Simulation summary

We ran DFT-LDA on antipolar orthorhombic (Pbca) ZrO2 with La on 12.5% of the cation sites, Ce on 6.25% of the cation sites and compensating vacancies on 3.12% of the O sites (stress-free, one quasi-random Zr26La4Ce2O62 cell) (remark: not checked against measurements; the polar phase is strongly distorted; the antipolar phase is strongly distorted) and found that its energy above the polar orthorhombic phase (Pca2_1) is 3.9 meV per formula unit.

We ran DFT (PBEsol) on Cu(111) with 25% of its top-layer atoms replaced by Ni (remark: the added element's arrangement is assumed) and found that its work function Φ is 5.02 eV.